According to transition-state theory on rev-vdW-DF2//r2SCAN+rVV10, the reaction O-H* + Si2Cl6 → O-Si(SiCl3)Cl2* + HCl (first ligand exchange; SiCl3 = trichlorosilyl) on α-quartz SiO2(10-10) with 7.6 vicinal silanols per nm² (1.31 nm² cell) (remark: r2SCAN+rVV10 missed its lab check on barriers) has a log10 of the reaction rate per free site (s⁻¹) from the gas phase at 1 Torr and 100 °C of -3.4, a log10 of the reaction rate per free site (s⁻¹) from the gas phase at 1 Torr and 200 °C of -2.8, a log10 of the reaction rate per free site (s⁻¹) from the gas phase at 1 Torr and 300 °C of -2.4, a log10 of the reaction rate per free site (s⁻¹) from the gas phase at 1 Torr and 400 °C of -2.1, a log10 of the rate constant (s⁻¹) for reaction from the adsorbed state at 100 °C of 3.2 and a log10 of the rate constant (s⁻¹) for reaction from the adsorbed state at 200 °C of 5.0.

According to transition-state theory on RPBE//r2SCAN+rVV10, the etch step (*Si)SiF3 + Cl(g) → *Si• + SiClF3(g) (Cl• breaking the last Si-Si back bond; once the site has reacted with 2 F2) on Si(111) with a full layer of F, one on each top Si atom (1.15 nm² cell) (remark: r2SCAN+rVV10 missed its lab check on barriers; an adsorbed atom starts beneath the surface; semilocal DFT tends to lower or remove radicals' barriers; without the halogen atom's spin-orbit coupling) has a log10 of the reaction rate per free site (s⁻¹) from the gas at 1 Torr and 25 °C of 1.1, a log10 of the reaction rate per free site (s⁻¹) from the gas at 1 Torr and 250 °C of 2.5 and a log10 of the reaction rate per free site (s⁻¹) from the gas at 1 Torr and 600 °C of 3.3.

At the transition-state theory on RPBE//r2SCAN+rVV10 level, the etch step (*Ge)SiH3 + HF(g) → *GeH + SiH3F(g) (HF breaking the last Si-Ge back bond) on Ge(111), with one H on each top Ge atom (1.25 nm² cell) (remark: r2SCAN+rVV10 missed its lab check on barriers) shows a log10 of the reaction rate per free site in s⁻¹ from the gas phase at 1 Torr and 25 °C of -22.4, a log10 of the reaction rate per free site in s⁻¹ from the gas phase at 1 Torr and 250 °C of -11.7 and a log10 of the reaction rate per free site in s⁻¹ from the gas phase at 1 Torr and 600 °C of -6.0.